Calculated properties

Crystal, Space group, Theory, Result
Rb2SiF6 (rubidium fluosilicate), "P63mc, No. 186", HSE06, calculated band gap 9.6 eV
Sr4SeS3, "Pm-3m, No. 221", HSE06, calculated smallest direct gap 3.35 eV; calculated density 3.85 g/cm3; signed distance to the hull of all other phases (positive above) 11 meV per atom